## β-gallia, C in an interstitial position, charge +2, atom: O with 1 C at 1.31 Å and 1 Ga at 1.99 Å, 1.3 Å from the defect
PBEsol ΔSCF on r2SCAN geometries results
remark: such values missed their lab check
O 1s core-level shift relative to the same site in the perfect crystal: 3.01 eV
O 1s XPS chemical shift vs. the mean of all oxygen sites in the defect-free crystal: 2.79 eV

## InGaZnO4 (IGZO) in P2/m, Au dopant on a Ga site, Ga and Zn ordered in rows, charge 0, atom: O with 2 Zn at 1.91 Å and 1 Ga at 1.92 Å, 2.5 Å from the defect
HSE06 ΔSCF on r2SCAN geometries results
remark: such values missed their lab check
O 1s core-level shift relative to the same site in the perfect crystal: -0.92 eV
O 1s XPS chemical shift vs. the mean of all oxygen sites in the defect-free crystal: -0.85 eV

## monoclinic HfO2(001) between Ti3AlC(001) electrodes, O atom (bonded to 2 Hf at 2.02 to 2.04 Å and 1 La at 2.45 Å; bonded to the added La; 4.9 Å into the monoclinic HfO2(001) from the electrode's outer plane) at La on Hf's site (2.8 Å into the monoclinic HfO2(001) from the electrode's outer plane) in a stack
LAK ΔSCF on r2SCAN geometries results
remark: atoms' shifts narrowly missed their lab check; one small model of the interface; the stack's own moments are left out; the shift's zero is unsure by a few tenths of an eV
O 1s binding energy minus its mean over atoms 3 to 5.5 Å from the metal in monoclinic HfO2(001) without the defect: -0.62 eV

## amorphous oxide of Ga and Zn in the atomic ratio 1:5, O atom (of a hydroxyl; neighbours Zn at 2.00 Å (which has 4 O), Zn at 2.11 Å (4 O), Zn at 2.14 Å (4 O); H at 0.972 Å; 0.97 Å from the defect) at interstitial H (charge +1; as a hydroxyl; nearest metals Zn at 2.4 Å, Zn at 2.5 Å, Zn at 2.5 Å, Zn at 2.6 Å and Zn at 2.6 Å)
LAK ΔSCF on r2SCAN geometries results
remark: a learned potential made the glass; without the cell's charged background, about 0.2 eV higher per unit of positive charge
O 1s core-level binding energy shift relative to the O average in the defect-free film: 1.62 eV

## HfZrO4 (HZO) in Pc, vacant Zr site, polar orthorhombic phase, Hf and Zr in alternate (001) planes, charge -2, atom: O with 1 O at 1.49 Å, 1 Zr at 2.13 Å and 2 Hf at 2.22 to 2.80 Å, 2.1 Å from the defect
HSE06 ΔSCF on r2SCAN geometries results
remark: such values missed their lab check
O 1s core-level shift relative to the same site in the perfect crystal: 1.85 eV
O 1s XPS chemical shift vs. the mean of all oxygen sites in the defect-free crystal: 1.62 eV

## α-cristobalite SiO2(101) with 4.9 single silanols per nm², O atom (in C8H21HfO4; bonded to H, C and Hf; donating an H bond to O) of reacted Hf(OEt)4 (turned into C8H21HfO4 (with H from the slab, on O)), coverage 0.61 per nm²
HSE06 ΔSCF on r2SCAN+rVV10 geometries results
remark: not checked against measurements; other products may be lower
core-level O 1s binding-energy shift (relative to O bonded to C and Hf in gaseous Hf(OEt)4): 2.12 eV

## SiO2 film on the Si(001) substrate, O atom (bonded to 2 Si at 1.63 to 1.67 Å with an angle of 135°; 2.4 Å from the defect's centre; 0.4 Å into the Si from the interface) at an O vacancy (charge 0; 1.4 Å into the amorphous SiO2 from the interface) in a stack
HSE06 ΔSCF results
remark: atoms' shifts narrowly missed their lab check; one small model of the interface; includes this model's interface dipole
O 1s chemical shift from the average binding energy in the bulk-like region of the amorphous SiO2 in the absence of the defect: -1.45 eV

## amorphous oxide of In and Ga in the atomic ratio 1:1, O atom (of a hydroxyl; neighbours Ga at 1.90 Å (which has 4 O), In at 2.28 Å (6 O), In at 2.56 Å (7 O); H at 0.979 Å; 0.98 Å from the defect) at interstitial H (charge +1; as a hydroxyl; nearest metals Ga at 2.4 Å, In at 2.7 Å, Ga at 3.0 Å, Ga at 3.0 Å and In at 3.1 Å)
LAK ΔSCF on r2SCAN geometries results
remark: a learned potential made the glass; without the cell's charged background, about 0.2 eV higher per unit of positive charge
O 1s core-level binding energy shift relative to the O average in the defect-free film: 1.51 eV

## amorphous HfO2 capacitor with TiN(001) electrodes, O atom (bonded to 4 Hf at 2.04 to 2.83 Å; 2.6 Å from the defect's centre; 4.5 Å into the amorphous HfO2 from the electrode's outer plane) at an O vacancy (4.3 Å into the amorphous HfO2 from the electrode's outer plane) in a stack
PBEsol ΔSCF on r2SCAN geometries results
remark: atoms' shifts narrowly missed their lab check; one small model of the interface; the stack has a lower, rebuilt form; the shift's zero is unsure by a few tenths of an eV
shift in the oxygen 1s core-electron binding energy from its mean between 3 and 5.5 Å from the metal in defect-free amorphous HfO2: -0.11 eV
initial-state binding-energy shift ΔE_init of O 1s w.r.t. the site average in pristine a-HfO2 at a distance of 3 to 5.5 Å from the metal: 0.08 eV
final-state contribution to the O 1s core-level shift relative to the average line 3 to 5.5 Å from the metal in defect-free amorphous HfO2: -0.19 eV

## amorphous In-Ga-Zn oxide (In:Ga:Zn = 2:1:3), O atom (neighbours Ga at 1.90 Å (which has 5 O), Zn at 1.99 Å (4 O), Zn at 2.03 Å (4 O), In at 2.61 Å (6 O)), defect-free, quenched sample 1
HSE06 ΔSCF on r2SCAN geometries results
remark: not checked against measurements; a learned potential made the glass
O 1s core-level binding energy shift relative to the O average in the defect-free film: 0.08 eV

## fluorinated wurtzite ZnO(10-10), with 11.9 F per nm², O atom (in ClMoO2; bonded to Mo) of reacted MoO2Cl2 (split into ClMoO2 (on F, O and Zn) and Cl (on Zn)), coverage 0.75 per nm²
HSE06 ΔSCF on r2SCAN+rVV10 geometries results
remark: not checked against measurements; the surface is metastable, as it has a lower form; other products may be lower; less sure, as electrons probably drifted into a level that the hole pulls down
O 1s CLS vs. Mo-bonded O in gas-phase MoO2Cl2: -0.27 eV

## monoclinic ZrO2 in P21/c, Sn on Zr's site, charge 0, atom: O with 3 Zr at 2.12 to 2.23 Å and 1 Sn at 2.42 Å, 2.4 Å from the defect
PBEsol ΔSCF on r2SCAN geometries results
remark: such values missed their lab check
O 1s core-level shift relative to the same site in the perfect crystal: -0.29 eV
O 1s XPS chemical shift vs. the mean of all oxygen sites in the defect-free crystal: -0.06 eV

## hydroxylated monoclinic HfO2(-111) surface (2.3 terminal OH/nm², 2.3 bridging OH/nm²), O atom (bonded to C; accepting an H bond from O; one of 2 alike) of intact adsorbed Mo(CO)6, coverage 0.76 per nm²
r2SCAN ΔSCF on r2SCAN+rVV10 geometries results
remark: not checked against measurements; a bond of the surface opens
core-level O 1s binding-energy shift (relative to O bonded to C in gaseous hexacarbonylmolybdenum): -1.41 eV
initial-state part of the O 1s shift (relative to O bonded to C in gaseous hexacarbonylmolybdenum): -0.27 eV
final-state (screening) part of the O 1s shift (relative to O bonded to C in gaseous hexacarbonylmolybdenum): -1.14 eV

## Mo(110), with half a layer of O in threefold hollows (2×1), O atom (bonded to 2 H, and to Mo of the surface) of intact adsorbed H2O, coverage 0.89 per nm²
RPBE ΔSCF on r2SCAN+rVV10 geometries results
remark: not checked against measurements
O 1s chemical shift from oxygen bonded to 2 H in the free H2O molecule, vacuum-referenced by adding the adsorbate-free surface's work function: -1.16 eV

## amorphous oxide of In and Ga in the atomic ratio 3:1, O atom (of a hydroxyl; neighbours Ga at 1.86 Å (which has 4 O), In at 2.19 Å (6 O); H at 0.992 Å; 0.99 Å from the defect) at an O vacancy holding two H (charge +2; as one H on metal and a hydroxyl; the missing O was bonded to 1 In and 2 Ga; nearest metals Ga at 1.7 Å, Ga at 2.2 Å, In at 2.4 Å, In at 3.2 Å and Ga at 3.4 Å)
HSE06 ΔSCF on r2SCAN geometries results
remark: a learned potential made the glass; includes a lasting rearrangement of the glass; without the cell's charged background, about 0.2 eV higher per unit of positive charge
O 1s core-level binding energy shift relative to the O average in the defect-free film: 1.71 eV

## amorphous 3:1:1 indium-gallium-zinc oxide, O atom (neighbours In at 2.06 Å (which has 5 O), In at 2.09 Å (5 O), In at 2.15 Å (5 O)), defect-free, quenched sample 1
HSE06 ΔSCF on r2SCAN geometries results
remark: not checked against measurements; a learned potential made the glass
O 1s core-level binding energy shift relative to the O average in the defect-free film: -0.03 eV

## SiO2 on the polar planes of GaN, O atom (bonded to 1 H at 1.03 Å, 1 Si at 1.65 Å and 1 Ga at 1.94 Å; bonded to the added H; 1.8 Å into the amorphous SiO2 from the interface at the N face (000-1) of GaN) at interstitial H (charge +1; 2.4 Å into the amorphous SiO2 from the interface at the N face (000-1) of GaN) in a stack
r2SCAN ΔSCF on HSE06 geometries results
remark: atoms' shifts narrowly missed their lab check; one small model of the interface
defect-induced shift in the O 1s binding energy of the same atom: 3.10 eV

## TiN(001)/a-Al2O3/TiN(001) (+5.2 O/nm²), O atom (bonded to 1 Ti at 1.70 Å and 1 Al at 1.84 Å with an angle of 172°; 1.9 Å into the amorphous Al2O3 from the electrode's outer plane) in a stack
r2SCAN ΔSCF results
remark: atoms' shifts narrowly missed their lab check; one small model of the interface; the stack has a lower, rebuilt form; the shift's zero is unsure by a few tenths of an eV
core-level shift (CLS) of O 1s from its mean binding energy in amorphous Al2O3 between 3 and 5.5 Å from the metal: -1.41 eV

## amorphous 4:1:1 indium-gallium-zinc oxide, O atom (neighbours In at 2.08 Å (which has 5 O), In at 2.16 Å (6 O), In at 2.17 Å (6 O), In at 2.50 Å (6 O)), defect-free, quenched sample 2
LAK ΔSCF on r2SCAN geometries results
remark: not checked against measurements; a learned potential made the glass
O 1s core-level binding energy shift relative to the O average in the defect-free film: -0.34 eV

## amorphous 10:1:1 indium-gallium-zinc oxide, O atom (neighbours In at 2.11 Å (which has 4 O), In at 2.19 Å (6 O), In at 2.20 Å (5 O); 3.16 Å from the defect) at an O vacancy holding one H (charge -1; as H on metal; the missing O was bonded to 3 In; nearest metals In at 2.1 Å, In at 2.2 Å, In at 2.4 Å, Ga at 2.9 Å and In at 3.5 Å)
HSE06 ΔSCF on r2SCAN geometries results
remark: not checked against measurements; a learned potential made the glass; it may ionize in a larger cell; metals trap two of the electrons, and in HSE06 such forms are almost never as stable as charge +1; includes a lasting rearrangement of the glass; without the cell's charged background, about 0.2 eV higher per unit of positive charge
O 1s core-level binding energy shift relative to the O average in the defect-free film: -0.51 eV

## 4H-SiC(1-100)/SiO2 interface structure, O atom (bonded to 2 Si at 1.69 to 1.70 Å with an angle of 151°; 5.3 Å into the amorphous SiO2 from the interface) in a stack
r2SCAN ΔSCF on HSE06 geometries results
remark: atoms' shifts narrowly missed their lab check; one small model of the interface
O 1s binding energy shift relative to the average inside the amorphous SiO2: 0.35 eV

## a-SiO2-coated a-InGaZnO4, O atom (bonded to 1 Si at 1.64 Å and 2 In at 2.15 to 2.23 Å; 3.2 Å from the defect's centre; 0.1 Å into the amorphous InGaZnO4 from the interface) at an O vacancy with added N (charge +3; spin moment 2 μB; 0.2 Å into the amorphous InGaZnO4 from the interface) in a stack
r2SCAN ΔSCF on HSE06 geometries results
remark: atoms' shifts narrowly missed their lab check; one small model of the interface; the mean of any spin-split line; includes a wider rearrangement of the stack; atoms move off their sites
O 1s chemical shift from the average binding energy in the bulk-like region of the amorphous InGaZnO4 in the absence of the defect: 1.60 eV

## HfO2 film on the Si(001) substrate, O atom (bonded to 1 Si at 1.61 Å and 1 Hf at 1.98 Å with an angle of 171°; 1.0 Å into the amorphous HfO2 from the interface) in a stack
HSE06 ΔSCF results
remark: atoms' shifts narrowly missed their lab check; one small model of the interface
O 1s binding energy shift relative to the average inside the amorphous HfO2: -0.02 eV

## amorphous 1:4:1 indium-gallium-zinc oxide, O atom (neighbours Ga at 1.83 Å (which has 4 O), Ga at 1.86 Å (3 O), In at 2.21 Å (6 O); 2.3 Å from the defect) at an O vacancy (charge 0; the missing O was bonded to 3 Ga; nearest metals Ga at 1.6 Å, Ga at 1.7 Å, Ga at 2.4 Å, Ga at 2.8 Å and Ga at 3.2 Å)
r2SCAN ΔSCF results
remark: not checked against measurements; a learned potential made the glass
O 1s core-level binding energy shift relative to the O average in the defect-free film: 0.00 eV

## amorphous 4:2:3 indium-gallium-zinc oxide, O atom (neighbours Ga at 1.81 Å (which has 4 O), Ga at 1.85 Å (4 O), Zn at 2.13 Å (4 O), In at 2.35 Å (6 O); 3.1 Å from the defect) at an O vacancy (charge +2; the missing O was bonded to 1 In, 1 Ga and 2 Zn; nearest metals Zn at 2.3 Å, Zn at 2.3 Å, Ga at 2.9 Å, Ga at 3.2 Å and In at 3.7 Å)
r2SCAN ΔSCF results
remark: not checked against measurements; a learned potential made the glass; includes a lasting rearrangement of the glass; without the cell's charged background, about 0.2 eV higher per unit of positive charge
O 1s core-level binding energy shift relative to the O average in the defect-free film: 1.24 eV

## amorphous In-Ga-Zn oxide (In:Ga:Zn = 1:3:2), O atom (neighbours Ga at 1.82 Å (which has 4 O), Ga at 1.83 Å (4 O), Zn at 1.97 Å (4 O)), defect-free, quenched sample 5
LAK ΔSCF on r2SCAN geometries results
remark: not checked against measurements; a learned potential made the glass
O 1s core-level binding energy shift relative to the O average in the defect-free film: 0.36 eV

## alpha-aluminium oxide, Cu in an interstitial position, charge +1, atom: O with 4 Al at 1.88 to 2.05 Å and 1 Cu at 2.06 Å, 2.1 Å from the defect
r2SCAN ΔSCF results
remark: such values missed their lab check
O 1s core-electron binding energy shift (ΔCEBE) relative to the pristine lattice: 0.41 eV
initial-state contribution to the O 1s core-level shift relative to the perfect crystal: 0.80 eV
final-state term of the O 1s CLS (referenced to the defect-free bulk): -0.39 eV

## amorphous In-Ga-Zn oxide (In:Ga:Zn = 1:1:2), O atom (neighbours Zn at 1.94 Å (which has 3 O), Zn at 1.96 Å (4 O), Zn at 2.11 Å (4 O), Zn at 2.26 Å (4 O); 2.72 Å from the defect) at an O vacancy (charge 0; the missing O was bonded to 1 In, 1 Ga and 2 Zn; nearest metals Ga at 1.7 Å, Zn at 1.7 Å, In at 1.8 Å, Zn at 2.3 Å and In at 3.4 Å)
HSE06 ΔSCF on r2SCAN geometries results
remark: not checked against measurements; a learned potential made the glass
O 1s core-level binding energy shift relative to the O average in the defect-free film: -0.23 eV

## Ir(111), with a quarter layer of O in fcc hollows (2×2), O atom (in O2; bonded to O, and to 2 Ir of the surface) of reacted O3 (split into O2 (on Ir) and O (on Ir)), coverage 0.98 per nm²
r2SCAN ΔSCF on r2SCAN+rVV10 geometries results
remark: not checked against measurements; other products may be lower
O 1s XPS BE shift (ref. O bonded to O in O3 gas, adsorbate-free surface WF added): -4.82 eV
initial-state (IS) contribution to the O 1s core-electron binding energy (CEBE) shift from O bound to another O atom in gaseous O3, corrected by adding the adsorbate-free substrate's work function: 0.46 eV
final-state effect on the oxygen 1s core-level shift from oxygen bonded to another O atom in an isolated O3 molecule after vacuum-level alignment with the adsorbate-free surface's work function: -5.28 eV

## Al2O3/SiO2 on Si(001), O atom (bonded to 2 Si at 1.60 to 1.67 Å with an angle of 139°; 3.3 Å from the defect's centre; 0.8 Å into the amorphous SiO2 from the Si/SiO2 interface at the channel's lower face) at a Si dangling bond (backed by three Si) (charge -1; 0.3 Å into the Si from the Si/SiO2 interface at the channel's lower face) in a stack
HSE06 ΔSCF results
remark: atoms' shifts narrowly missed their lab check; one small model of the interface
defect-induced shift in the O 1s binding energy of the same atom: -0.54 eV

## (0001)-oriented hexagonal La2O3 with a hydroxylated surface carrying 10.0 OH sites per nm², surface O atom (bonded to 3 La, and to Hf of the adsorbate; 0.9 Å below the adsorbate-free surface's top heavy atom) beside the adsorbed product of the step O-H* + HfCl4 → O-HfCl3* + HCl, coverage 0.83 per nm²
r2SCAN ΔSCF on r2SCAN+rVV10 geometries results
remark: its lab check passed, but had no case like this; one of several forms of this termination; the surface is metastable, as it has a lower form; the substrate's O line converged slowly; the product may have lower forms; a little less sure, as it converged slowly
XPS chemical shift of O 1s from the substrate component: 1.02 eV
screening component of the substrate-referenced oxygen 1s binding-energy shift: 0.36 eV

## RuAl(110) (clean surface), O atom (in Cl2MoO2; bonded to Mo, and to Al and 2 Ru of the surface) of reacted MoO2Cl2 (split into Cl2MoO (on Al and Ru) and O (on Al and Ru)), coverage 1.00 per nm²
RPBE ΔSCF on r2SCAN+rVV10 geometries results
remark: not checked against measurements; other products may be lower
O 1s binding energy shift relative to O bonded to Mo in gas-phase MoO2Cl2 (work function of the adsorbate-free surface added): -3.53 eV